Calculations on orthorhombic ordered V3Te1.5Se0.5 (Amm2, No. 38) with vdW-DF3-opt2 (remark: doubtful: it includes the strain energy of another functional's geometry) yield a formation energy referenced to the I4/mmm phases of V3Te2 and V3Se2 of 3.321 meV atom⁻¹. With r2SCAN+SOC, we obtain for the (001) surface of SrMg2Pt (Cmcm) (8.1 Å film) an electronic density of states near the Fermi level (within about 0.2 eV) of 0.531 states/eV per atom. With r2SCAN+SOC, we obtain for monoclinic Hf5CN4 (110) (C2/m, No. 12) (9.1 Å thick film) (remark: doubtful: it includes the strain energy of another functional's geometry) a surface energy σ of 2.77 J/m2. Calculations on monoclinic SnGe4Si (010) (Cm, No. 8) (slab thickness 8.2 Å, H-passivated) with HSE06 yield a slab thickness between the outermost non-H nuclei of 6.299 Å and a minimum pair distance r_min (H atoms omitted) of 2.390 Å. Calculations on orthorhombic Al3Ni3Ru2Si2 (Amm2, No. 38) with MACE-MPA-0 (machine-learned potential) (remark: doubtful: the cell and its end members may not have kept one structure) yield a formation energy referenced to the Cmmm phases of Ru2Ni3Al5 and Ru2Ni3Si5 of -57.60 meV atom⁻¹. With r2SCAN+D3(BJ), we obtain for orthorhombic AlGa3InP3As2 (C222, No. 21) (remark: doubtful: it includes the strain energy of another functional's geometry) a formation energy referenced to the I-4m2 phases of In4AlP3As2 and Ga4AlP3As2 of 11.72 meV atom⁻¹. With revTPSS, we obtain for Mo substituting for Al in Fe3Al (Fm-3m) (1 in 8) (remark: doubtful: it includes the strain energy of another functional's geometry) a substitution energy E_sub of 0.88 eV. With r2SCAN, we obtain for a silver-for-iron substitution (Ag_Fe) in tetrataenite (FeNi) (1/16 substitution) an electronic density of states near the Fermi level (within about 0.4 eV) of 0.629 states/eV per atom, a spin polarization around the Fermi energy of -58.52 %, a total spin magnetic moment of the cell of 53.98 μ_B and a highest spin magnetic moment among all atomic sites of 3.040 μ_B.